First-principles data

HISS predicts that the (001) surface of HfB [Cmcm] (6.4 Å film) has a computed bandgap of 0.00 eV. Measurements on bulk HfB (cubic, Fm-3m) find a band gap of 0 eV (a metal, no gap).
HSE06 predicts that a thin film exposing the (11-20) face of SrMgZn$_2$Ge$_2$ (≈9-Å-thick layer with the outermost Zn substituted by Cd, indices in the ordered crystal's lattice basis) has a computed bandgap of 0.00 eV.
PBEsol gives the (110) facet of tetragonal Ti$_5$CrRh$_4$ [P4/mmm] (4.2 Å thick) a computed bandgap of 0.00 eV.
r2SCAN predicts that rhombohedral Ta$_2$Nb$_5$ [R-3m] has a computed bandgap of 0.00 eV.
LDA predicts that the (010) facet of orthorhombic IrCuB [Fdd2] (9.9 Å thick) has a computed bandgap of 0.00 eV.
r2SCAN+SOC gives the (100) facet of orthorhombic La$_2$Ni$_2$Ga [Cmmm] (9.8 Å thick) a computed bandgap of 0.00 eV.
HSEsol predicts that tetragonal Mg$_4$RhNi [P4/mmm] has a computed bandgap of 0.00 eV.
HSE06 predicts that the (100) facet of orthorhombic Na$_4$LiI$_5$ [Immm] (8.9 Å thick) has a computed bandgap of 4.30 eV.
AM05 gives monoclinic Cd$_3$Zn$_5$O$_8$ [Pm] (remark: doubtful: the gap is so narrow that the bands may be crossed or inverted) a computed bandgap of 0.06 eV.
HISS gives HfTiV10 [C2/m] a computed bandgap of 0.00 eV.
HLE17 gives the (100) facet of monoclinic Ag$_2$B$_2$SSe$_3$ [C2] (4.5 Å thick) a computed bandgap of 1.61 eV.
optB86b-vdW gives a sheet of La2PbI2 [P-3m1] (3 layers) a computed bandgap of 0.17 eV.
HSE06 predicts that ZrNbN [P4/nmm] has a computed bandgap of 0.00 eV.
PBEsol gives the (010) facet of orthorhombic titanium monosilicide [Cmcm] (9.3 Å thick) a computed bandgap of 0.00 eV. Measurements on bulk TiSi (Pnma) find a band gap of 0 eV (metallic, no gap).
HSE06 gives the (10-10) facet of hexagonal Sc$_3$FeIn$_3$Ge$_2$ [P-62m] (18.3 Å thick) a computed bandgap of 0.00 eV.
HSE06 predicts that α-stannous selenide [Pnma] has a computed bandgap of 1.11 eV. Measurements on it find a band gap of 0.88 eV (B29).